Simulation summary

RaRh [P63/mmc, #194] / r2SCAN meta-GGA / energy of formation -0.1 eV/atom
Ba2PtAu [Fm-3m, #225], nonmagnetic calculation / DFT (PBE) / energy of formation -0.7 eV/atom
KLaSe2 [R-3m, #166] / r2SCAN meta-GGA / energy of formation -2.1 eV/atom
ZnNiO3 [R-3] / r2SCAN meta-GGA / energy of formation -1.2 eV/atom
RuPtAl2 [P4/mmm, #123] / r2SCAN meta-GGA / energy of formation -1.0 eV/atom
La2Cu2Ag [I4/mmm, #139] / DFT (PBE) / energy of formation 0.0 eV/atom
Li2ZnCl4 [Cmmm, #65] / r2SCAN meta-GGA / energy of formation -1.8 eV/atom
ScGeO2N [C2/m, #12] / HSE06 hybrid DFT / energy of formation -2.0 eV/atom